DFT results

| crystal | symmetry | system | theory | remark | result |
|---|---|---|---|---|---|
| F₄HLi₅ | R3̄m | O dopant on a F site (O_F) (site 1 of 2), substitution level 1/16 | GGA-PBEsol | - | net spin moment of the cell 1 μB; largest spin moment on one atom 0.277 μB |
| CaCu₃O₁₂Sn₄ | Im3̄ | N dopant on an O site (N_O), substitution level 1/24 | LDA+U | - | net spin moment of the cell 5 μB; largest spin moment on one atom 0.635 μB |
| B₃Cd₅FO₉ | Cm | neutral missing B atom (V_B) (site 2 of 2), supercell of 36 atoms | GGA-PBEsol | - | net spin moment of the cell 1 μB; largest spin moment on one atom 0.315 μB |
| Ba₃O₉SnTi₂ | Cmm2 | neutral missing O atom (V_O) (next to 2 Ti), supercell of 30 atoms | r²SCAN | - | net spin moment of the cell 2 μB; largest spin moment on one atom 0.264 μB |
| Mn₂O₃Ra | C2/m | Cr dopant on a Mn site (Cr_Mn), substitution level 1/12 | r²SCAN | - | net spin moment of the cell 1 μB; largest spin moment on one atom 4.141 μB |
| As₂Ga₄In₃P₅ | Cm | neutral F interstitial (Fᵢ), supercell of 42 atoms | r²SCAN | doubtful | net spin moment of the cell 0.332 μB; largest spin moment on one atom 0.057 μB |
| Br₄CsTl | P2₁2₁2₁ | Se dopant on a Br site (Se_Br) (site 1 of 4), x_Se = 3.12% | BEEF-vdW | - | net spin moment of the cell 1.001 μB; largest spin moment on one atom 0.482 μB |
| MnPtSe₄ | C2/m | Cr dopant on a Mn site (Cr_Mn), substitution level 1/6 | PBEsol+SOC | not the ground state; doubtful: the moment doesn't fit the electron count, so bands are partly filled on this k-mesh | net spin moment of the cell 17.12 μB; largest spin moment on one atom 3.023 μB; largest orbital moment on one atom, in size 0.031 μB |
| CoC₄N₂H₄Cl₂ | - | neutral C antisite on the Cl site (C_Cl) in a sheet, supercell of 26 atoms | r²SCAN | - | net spin moment of the cell 3 μB; largest spin moment on one atom 1.458 μB |
| Ag₃PSe₄ | P4̄3n | Mo dopant on a P site (Mo_P), substitution level 1/4 | PBEsol+SOC | doubtful | net spin moment of the cell 0.404 μB; largest spin moment on one atom 0.269 μB; largest orbital moment on one atom, in size 0.005 μB |
| ilmenite CdSnO3 | R-3 | Ag substituting for Sn, 25% Ag | optB86b-vdW | - | net spin moment of the cell 0.997 μB; largest spin moment on one atom 0.267 μB |
| orthorhombic perovskite HfO₃Sr | Pnma | Mg dopant on a Hf site (Mg_Hf), substitution level 1/8 | r²SCAN | - | net spin moment of the cell 2 μB; largest spin moment on one atom 0.320 μB |
| Cd₂HgSeTe₂ | P3m1 | neutral missing Cd atom (V_Cd) (next to 4 Se), supercell of 36 atoms | GGA-PBEsol | doubtful: the moment doesn't fit the electron count, so bands are partly filled on this k-mesh | net spin moment of the cell 0.902 μB; largest spin moment on one atom 0.108 μB |
| Li3IrO4 | P-1 | neutral Li vacancy (site 2 of 2), 32-atom cell | r²SCAN | doubtful | net spin moment of the cell 0.998 μB |
| Co₅Ge₄Ni₂ | P3m1 | Pt dopant on a Co site (Pt_Co) (next to 7 Co, 6 Ge and 1 Ni), substitution level 1/15 | GGA-PBEsol | doubtful | net spin moment of the cell 7.637 μB |
| Br₆Mg₂Ni | C2/m | Te dopant on a Br site (Te_Br) (next to 2 Mg and 1 Ni), substitution level 1/18 | TASK | - | net spin moment of the cell 4.999 μB; largest spin moment on one atom 1.568 μB |
| CrF₄Ga | C2/c | Sn dopant on a Ga site (Sn_Ga), substitution level 1/6 | r²SCAN | - | net spin moment of the cell 19 μB; largest spin moment on one atom 2.719 μB |
| MgMoN₂ | P6₃/mmc | Fe dopant on a Mo site (Fe_Mo), substitution level 1/8 | vdW-DF-cx+U | doubtful: the moment doesn't fit the electron count, so bands are partly filled on this k-mesh | net spin moment of the cell 2.6 μB; largest spin moment on one atom 3.533 μB |
| Cl₆KNa₂Y | R3 | neutral missing Na atom (V_Na) (site 1 of 2), supercell of 30 atoms | r²SCAN+D3(BJ) | - | net spin moment of the cell 0.989 μB; largest spin moment on one atom 0.225 μB |
| InGaAlAs3 | C2 | neutral Ga-on-As antisite (next to 2 Al, 1 Ga and 1 In), 36-atom cell | r²SCAN+D3(BJ) | doubtful: the moment doesn't fit the electron count, so bands are partly filled on this k-mesh | net spin moment of the cell 0.667 μB; largest spin moment on one atom 0.097 μB |
| Cd₅S₃Se₃Zn | Cm | neutral missing Cd atom (V_Cd) (site 2 of 5), supercell of 24 atoms | vdW-DF2 | doubtful | net spin moment of the cell 0.348 μB; largest spin moment on one atom 0.077 μB |
| Cs3IrO4 | I4/mmm | S substituting for O, 1 in 16 | GGA-PBEsol | - | net spin moment of the cell 8 μB; largest spin moment on one atom 0.739 μB |
| CoO₄U | Imma | Cr dopant on a Co site (Cr_Co), substitution level 1/4 | TASK | - | net spin moment of the cell 13 μB; largest spin moment on one atom 2.950 μB |
| AgGeO₅Ta | C2/c | neutral missing Ag atom (V_Ag), supercell of 32 atoms | GGA-PBEsol | - | net spin moment of the cell 1 μB; largest spin moment on one atom 0.189 μB |